{"compound": "aluminium nitride", "system": "C–C complex (C(N)–C(N)), charge +1, spin 1/2, about Cs symmetry, nucleus: Al with 3 N at 1.89 Å and 2 C at 1.94 to 2.30 Å, 1.94 Å from the atom with the most spin", "method": "hybrid DFT (HSE06)", "remark": "this charge is never the stable one", "²⁷Al CQ [MHz]": 3.25, "electric field gradient asymmetry parameter": 0.65, "Voronoi spin population of the atom [electrons]": 0.007, "s-projected spin magnetization within the atom's PAW sphere [electrons]": -0.001, "d-orbital spin population in the atom's PAW sphere [electrons]": 0.001}
{"compound": "α-aluminium oxide", "system": "La–Zr complex (La(Al)–Zr(Al)), charge -1, spin 1, about C1 symmetry, nucleus: Al with 6 O at 1.73 to 2.03 Å, 3.32 Å from the atom with the most spin", "method": "DD-PBE0 on HSE06 geometries", "²⁷Al CQ [MHz]": -11.3, "Voronoi spin population of the atom [electrons]": 0.005}
{"compound": "hafnium(IV) silicate", "space_group": "I4_1/amd, no. 141", "system": "Al–F complex (Al(Si)–F(O)), charge +1, spin 1/2, about C1 symmetry, nucleus: Al with 3 O at 1.68 to 1.79 Å and 1 F at 1.73 Å, part of the defect, 1.79 Å from the atom with the most spin", "method": "DD-PBE0 on HSE06 geometries", "²⁷Al CQ [MHz]": -21.3, "Voronoi spin population of the atom [electrons]": -0.003}
{"compound": "hafnium zirconate", "space_group": "Pc, no. 7", "system": "Al–Si complex (Al(Hf)–Si(Hf)), polar orthorhombic phase, Hf and Zr in alternate (001) planes, charge 0, spin 1/2, about C1 symmetry, nucleus: Al with 6 O at 1.83 to 2.08 Å, part of the defect, 1.83 Å from the atom with the most spin", "method": "r2SCAN on HSE06 geometries", "remark": "a lower, rearranged state exists", "²⁷Al CQ [MHz]": -7.57, "Voronoi spin population of the atom [electrons]": -0.009}
{"compound": "hexagonal lanthanum(III) oxide", "space_group": "P-3m1, no. 164", "system": "Al–Ge complex (Al(La)–Ge(La)), charge 0, spin 1/2, about C1 symmetry, nucleus: Al with 4 O at 1.77 to 1.86 Å, part of the defect, 3.21 Å from the atom with the most spin", "method": "DD-PBE0 on HSE06 geometries", "remark": "this charge is never the stable one", "²⁷Al CQ [MHz]": 11.0, "Voronoi spin population of the atom [electrons]": 0.005}
{"compound": "monoclinic ZrO2", "space_group": "P21/c", "system": "Al on Zr's site next to Ge on Zr's site, charge 0, spin 1/2, about C1 symmetry, nucleus: Al with 6 O at 1.88 to 2.01 Å, part of the defect, 1.93 Å from the atom with the most spin", "method": "DD-PBE0 on HSE06 geometries", "remark": "a lower, rearranged state exists", "²⁷Al CQ [MHz]": 3.80, "Voronoi spin population of the atom [electrons]": -0.007}